Computed values

[r2SCAN meta-GGA] copper magnesium germanide Cu6MgGe in No. 123: density of states within about 0.2 eV of the Fermi energy = 0.311 states/eV per atom
[r2SCAN meta-GGA] Y-Pt-Zn-Pb compound Y2Pt4ZnPb3 in No. 115: density of states within about 0.2 eV of the Fermi energy = 0.492 states/eV per atom